Calculated properties

| formula | case | functional | remark | result |
|---|---|---|---|---|
| SiCl₂OCH₃* → SiClOCH₃* + Cl* on the Si-terminated NbSi₂(101̄2) surface | - | harmonic transition-state theory on r2SCAN+rVV10//rev-vdW-DF2 | the same calculation in rev-vdW-DF2 missed its lab check on barriers; the surface itself rearranges | log10 of the rate constant of the forward reaction in s⁻¹ at 200 °C 6.3; log10 of the rate constant of the forward reaction in s⁻¹ at 300 °C 7.3; log10 of the rate constant of the forward reaction in s⁻¹ at 400 °C 7.9; log10 kb (s⁻¹ per site, unit coverages) at 300 °C 6.4 |
| Ta((CH3)3CN)(CH3NCH2)(N(CH3)2)2 adsorbed on N-terminated ε-TaN(10-11) | - | rev-vdW-DF2 | - | largest C-C bond length inside the adsorbate 1.55 Å |
| an isolated pair of neutral Ru and Tl atoms | lowest electronic state found, classical scattering by the repulsive part of the potential, by centre-of-mass energy | scalar-relativistic PBE0 | not checked against measurements | transport cross-section σtr at E = 100 eV 5.60 Å²; transport cross-section σtr at E = 300 eV 3.62 Å²; transport cross-section σtr at E = 1000 eV 2.09 Å²; transport cross-section σtr at E = 3000 eV 1.18 Å² |
| the transition state for diffusion of C into the Al-terminated θ-CuAl2(001) surface | 1.4 C atoms/nm², between its most stable site on the surface and that up to 2.15 Å deep | rev-vdW-DF2 | - | frequency ν of the softer of the two C vibrations perpendicular to the diffusion path, host held fixed 393 cm-1; higher frequency of the two C modes orthogonal to the reaction coordinate in a rigid host 689 cm-1 |
| an extra Y atom in amorphous Si4O5N2 | Fermi level at mid-gap | r2SCAN+rVV10 on r2SCAN geometries | not checked against measurements; a learned potential made the glass | most stable charge state 1 e |
| amorphous In-Ga-Zn oxide (In:Ga:Zn = 2:1:1) | In atom (bonded to 5 O; to 4 O without the defect; 3.88 Å from the defect) at interstitial H (charge -1; as H on metal; nearest metals In at 1.8 Å, Zn at 1.9 Å, Zn at 1.9 Å, Zn at 2.3 Å and Ga at 3.2 Å) | HSE06 on r2SCAN geometries | such values missed their lab check, which had only other elements; a learned potential made the glass; usually not the lowest form at this charge | indium-115 quadrupolar coupling C_Q 271 MHz |
| peroxide O-O bond arising from self-trapping of holes (net charge +2) in amorphous In-Ga-Zn-O with [In]:[Ga]:[Zn] = 5:1:6 | charge +2, as a peroxide ion, with O bonded to Zn at 1.98 Å, In at 2.23 Å, and O bonded to Ga at 1.92 Å, In at 2.23 Å | r2SCAN | a learned potential made the glass; the holes would rather be in the valence band | d_O–O 1.490 Å; ω_max of the defect (harmonic, host fixed) 844 cm-1; ⟨q_Bader⟩ of those O atoms -0.70 e |
| gaseous Sn(SiH3)2 | name: bis(silyl)tin | ωB97M-V without VV10//ωB97X-D3(BJ) | - | total dipole moment 1.09 D |